First-principles data

the reaction SiH3N(CH3)2* → N(CH3)2* + SiH3* on Si-terminated TaSi2(10-12) precovered with 6.5 I per nm², 1.53 nm² cell
functional: harmonic transition-state theory on r2SCAN+rVV10//rev-vdW-DF2
remark: the same calculation in rev-vdW-DF2 missed its lab check on clean surfaces' barriers; the surface itself rearranges; the layer rearranges into a higher form than its reference, and a lower one may exist; the search may have missed a lower arrangement of the layer; may be too fast, as any rise to the separated fragments isn't counted
log10 of the unblocked reaction probability per gas-surface encounter at 300 °C (no blocking by the layer): -30.3

amorphous multicomponent oxide with In, Ga and Zn cations in a mole ratio of 3:1:1, In atom (bonded to 5 O; to 6 O without the defect; 2.58 Å from the defect) at interstitial H (charge -1; as a hydroxyl; nearest metals Zn at 2.4 Å, In at 2.6 Å, Ga at 2.6 Å, In at 2.7 Å and In at 2.9 Å)
functional: r²SCAN
remark: such values missed their lab check, which had only other elements; a learned potential made the glass; metals trap two of the electrons, and in HSE06 such forms are almost never as stable as charge +1; includes a lasting rearrangement of the glass
¹¹⁵In NMR quadrupolar coupling parameter C_Q: 186 MHz
quadrupolar asymmetry: 0.68

amorphous In-Zn mixed oxide with a molar In-to-Zn ratio of 1:5, H atom (neighbours Zn at 1.77 Å (which has 3 O), Zn at 1.79 Å (3 O), Zn at 1.89 Å (3 O); nearest O at 2.66 and 2.83 Å) at an O vacancy holding one H (charge +1; as H on metal; the missing O was bonded to 4 Zn; nearest metals Zn at 1.9 Å, Zn at 1.9 Å, Zn at 2.1 Å, Zn at 2.6 Å and Zn at 3.2 Å)
functional: r²SCAN
remark: such values missed their lab check, which had only other elements; a learned potential made the glass; the sign means little, as η is near 1
²H C_Q: -0.033 MHz
quadrupolar asymmetry: 0.96

amorphous In-Ga oxide (In:Ga = 3:1), O atom (bonded to 3 In and 1 Ga at 2.04 to 2.40 Å), defect-free, quenched sample 5
functional: r²SCAN
remark: such values missed their lab check; a learned potential made the glass
oxygen-17 quadrupolar coupling C_Q: -2.52 MHz
quadrupolar asymmetry: 0.48

Sc-Al compound ScAl [Pm-3m, no. 221], Cu_Al defect, rich limits set by the pure elements or spontaneous vacancies, ignoring other compounds
functional: RPBE on r2SCAN geometries
remark: not checked against measurements
heat of solution of bulk copper at the Sc-rich limit: -0.61 eV
heat of solution of bulk copper at the Al-rich limit: 0.26 eV

amorphous In-Ga mixed oxide with a molar In-to-Ga ratio of 1:1, In atom (neighbours O at 2.06, 2.10, 2.15, 2.17 and 2.29 Å; nearest metal Ga at 2.96 Å; 3.76 Å from the defect) at an O vacancy (charge +2; the missing O was bonded to 3 Ga; nearest metals Ga at 2.0 Å, Ga at 2.2 Å, Ga at 2.3 Å, Ga at 3.2 Å and In at 3.5 Å)
functional: r2SCAN ΔSCF
remark: not checked against measurements; a learned potential made the glass; without the cell's charged background, about 0.2 eV higher per unit of positive charge
XPS chemical shift ΔEb of the In 3d level relative to its mean in the defect-free film: 0.18 eV

rhombohedral LaAlO3 [R-3c], Ti on Al's site, in its lowest form at each charge
functional: DD-r2SCAN
remark: rough, as the host's stress is far from linear; not checked against measurements
minimum principal component of the elastic dipole tensor, charge state +1, Fermi level at the valence band maximum (positive for expansion): 6.8 eV
elastic dipole tensor, middle principal component, q = +1, EF at VBM, positive if the defect expands the lattice: 7.5 eV
largest eigenvalue of the defect force-dipole tensor at charge +1, with the Fermi level at the valence band edge (positive when the defect expands the lattice): 7.5 eV

amorphous HfO2 film on amorphous In3GaZn2O8, In atom (bonded to 1 H at 1.83 Å and 4 O at 2.02 to 2.19 Å; bonded to the added H; 1.3 Å into the amorphous In3GaZn2O8 from the interface) at an O vacancy with added 2 H (charge +2; 1.3 Å into the amorphous In3GaZn2O8 from the interface) in a stack
functional: HSE06 ΔSCF
remark: atoms' shifts narrowly missed their lab check; one small model of the interface
XPS binding-energy shift of In 3d from the same atom's defect-free value: 0.47 eV

Hf0.5Zr0.5O2 with the monoclinic P21/c structure and dual cation substitution by Ga (3.12%) and P (3.12%), stress-free, one quasi-random Hf15Zr15GaPO64 cell
functional: r2SCAN+rVV10
mean qB(Ga): 2.03 e
mean qB(Hf): 2.72 e
mean qB(Zr): 2.68 e
mean qB(P): 3.86 e
mean qB(O): -1.36 e

BOC(CH3)(CHC(CH3)(O))* → acac* + B* on the Ir(100) surface, acac: acetylacetonate
functional: rev-vdW-DF2
remark: the barrier may be too low, as DFT didn't follow the whole path
B-O bond length in the transition state (breaking bond): 2.40 Å
ν‡ (magnitude of the imaginary frequency, fixed slab): 78 cm-1
net Bader charge of the adsorbate at the transition state: -0.22 e
zero-point energy correction to the forward activation energy: -0.03 eV

HfSiO4 [I4_1/amd, no. 141], (F_O + P_Si) complex, charge 0, atom: P with 3 O at 1.57 to 1.59 Å and 1 Si at 2.33 Å, part of the defect
functional: r²SCAN
ground-state Bader charge of P: 2.29 e

an extra La atom in amorphous W64B20N16, relaxed from the largest voids, mean over sites
functional: r²SCAN
remark: not checked against measurements; a learned potential made the glass
incorporation energy with respect to bulk La: 0.34 eV

amorphous In-Ga-Zn oxide (In:Ga:Zn = 3:2:1), In atom (bonded to 6 O; 3.78 Å from the defect) at an O vacancy holding one H (charge -1; as H on metal; the missing O was bonded to 1 In, 1 Ga and 1 Zn; nearest metals In at 1.7 Å, Ga at 1.8 Å, Ga at 2.7 Å, Ga at 3.1 Å and In at 3.7 Å)
functional: HSE06 on r2SCAN geometries
remark: such values missed their lab check, which had only other elements; a learned potential made the glass; metals trap two of the electrons, and in HSE06 such forms are almost never as stable as charge +1; includes a lasting rearrangement of the glass
¹¹⁵In NMR quadrupolar coupling parameter C_Q: -193 MHz

amorphous In-Ga-Zn oxide (In:Ga:Zn = 5:1:6), Zn atom (bonded to 5 O at 1.95 to 2.24 Å), defect-free, quenched sample 5
functional: r²SCAN
remark: such values missed their lab check; a learned potential made the glass; the sign means little, as η is near 1
⁶⁷Zn quadrupole coupling C_Q (eQV_zz/h): 24.9 MHz
quadrupolar asymmetry: 0.97

OH-covered amorphous SiO2 (4.1 nm⁻²), etch step (*O)2SiF2 + HF(g) + NH3(g) → (*O)SiF3 + *OH + NH3(g) (HF breaking the Si-O back bond, with NH3 as the proton's relay), at a site where one Si atom starts bonded to F at 1.58, F at 1.58, O at 1.59, O at 1.61 Å, 1.45 nm² cell
functional: rev-vdW-DF2//r2SCAN+rVV10
remark: r2SCAN+rVV10 missed its lab check on barriers; a barrierless path may exist; a higher saddle may lie on the way; one patch of a glass that a learned potential made; one site of one small amorphous model; the product is barely a minimum; the reference surface relaxed to a lower form; the saddle covers only a later part of the step; the saddle covers only part of the step; the surface is metastable, as it has a lower form
reverse reaction barrier with the products still adsorbed: 0.03 eV

H-covered Si(001)-2×1, strained by −3.0% in its plane, neutral N atom on Si's site, 2.22 nm² cell
functional: HSE06-D3(BJ)//r2SCAN+rVV10
remark: includes a rearrangement of the surface; its electronic state is in doubt; its k-points omit Γ, so the gap may be too wide
theoretical HOMO–LUMO gap of the slab with N in the first atomic layer: 0.15 eV
vacuum-aligned HOMO energy of the slab with N in the top atomic layer: -3.49 eV
lowest unoccupied level of the slab with N in the top atomic layer, relative to vacuum: -3.34 eV
theoretical gap of the thin slab with its surface states (with N in the fourth atomic layer (under a dimer row)): 0.36 eV
highest occupied level of the slab (with N in the fourth atomic layer (under a dimer row), relative to vacuum): -3.97 eV
lowest unoccupied level of the slab (with N in the fourth atomic layer (under a dimer row), relative to vacuum): -3.60 eV

the reaction RuCp2* + H* → Ru(Cp)* + CpH* on Ru(10-15) precovered with 11.8 H per nm², 1.69 nm² cell
functional: harmonic transition-state theory on optB88-vdW//rev-vdW-DF2
remark: the same calculation in rev-vdW-DF2 missed its lab check on clean surfaces' barriers; an adsorbate's ring lies on the surface, and has nearly left its metal; the barrier may be far too high, as the path may not begin at the reactant's lowest pose; the barrier may be too low, as DFT didn't follow the whole path; DFT didn't follow the whole path; may be too fast, as any rise to the separated fragments isn't counted
200 °C forward rate constant per site at unit coverages, log10(k/s⁻¹): -2.4
300 °C forward rate constant per site at unit coverages, log10(k/s⁻¹): 0.5
400 °C forward rate constant per site at unit coverages, log10(k/s⁻¹): 2.5

amorphous InGaZnO4, O atom (bonded to 1 In, 1 Ga and 1 Zn; 3.02 Å from the defect) at interstitial H (charge -1; as H on metal; nearest metals In at 1.8 Å, In at 2.2 Å, Zn at 2.4 Å, Ga at 3.1 Å and Ga at 3.3 Å)
functional: r²SCAN
remark: such values missed their lab check; a learned potential made the glass; usually not the lowest form at this charge; includes a lasting rearrangement of the glass
oxygen-17 quadrupolar coupling C_Q: 5.27 MHz
quadrupolar asymmetry: 0.17

bare Ta(110), ordered monolayer of the sulfonic acid C8H18O3S (R-SO3H → RSO3* + ½ H2, R = octyl), 5.21 molecules per nm², 2 per cell
functional: BEEF-vdW on rev-vdW-DF2 geometries
remark: not checked against measurements
grafting energy per molecule from the vapour onto the ungrafted surface (favourable when negative): -2.44 eV
bare-substrate work function: 5.01 eV

the gas-phase abstraction Ni(tmeda)Cl2 + F → Ni(CH3N(CH3)CH2CHN(CH3)CH3)Cl2 + HF, tmeda: tetramethylethylenediamine
functional: ωB97M-V//ωB97X-D3(BJ)
remark: this method missed its lab check on transition metals' reaction enthalpies; spin-contaminated
molar reaction enthalpy ΔrH at T = 298 K: -185.4 kJ mol⁻¹
free enthalpy of reaction ΔrG at 100 °C and 1 bar: -197.6 kJ mol⁻¹
free enthalpy of reaction ΔrG at 200 °C and 1 bar: -200.5 kJ mol⁻¹
free enthalpy of reaction ΔrG at 300 °C and 1 bar: -203.4 kJ mol⁻¹
free enthalpy of reaction ΔrG at 400 °C and 1 bar: -206.3 kJ mol⁻¹

oxygen vacancy (V_O) in amorphous indium gallium zinc oxide with In:Ga:Zn = 1:4:1, mean over 3 sites with 1 In + 1 Ga + 1 Zn around the O site, Fermi level at the conduction band minimum, against ½O2
functional: HSE06
remark: a learned potential made the glass; not checked against measurements
E_form, charge state +2: 4.29 eV

clean Ge(100)-p(2×2) with buckled dimers, C atom (bonded to 3 H and C; one of 4 alike) of intact adsorbed SiH3(NiPr2), coverage 0.78 per nm²
functional: HSE06 ΔSCF on r2SCAN+rVV10 geometries
remark: its lab check passed, but had no case like this
C 1s core-level binding energy (CLBE, from the surface's pre-adsorption vacuum level, aligned to one measured peak): 290.07 eV

T-phase (P42/nmc) ZrO2 (001) film with 6 layers of metal ions and vacuum on both sides, indexed on a 3.6 × 3.6 × 5.2 Å cell, with 1 × (3 O replaced by 2 N) on each face per 26 Å² cell
functional: PBEsol on r2SCAN+rVV10 geometries
remark: not checked against measurements; the bare film is only metastable; it may have no barrier to the lower form; only metastable
energy to replace 3 O of the bare film with 2 N, using NH3 and producing H2O (negative if favored): 5.563 eV

alpha-Al2O3, (Cl_O + N_O) complex, charge +1, spin 1/2, about C1 symmetry, nucleus: Al with 4 O at 1.75 to 2.13 Å, 1 N at 2.02 Å and 1 Cl at 2.15 Å, 2.02 Å from the atom with the most spin
functional: HSE06
²⁷Al nuclear quadrupole coupling constant (NQCC): 7.93 MHz
η_EFG: 0.51
net unpaired spin inside the atomic Voronoi polyhedron: 0.008 electrons
PAW-sphere p spin population of the atom: 0.002 electrons
d-orbital spin population in the atom's PAW sphere: 0.003 electrons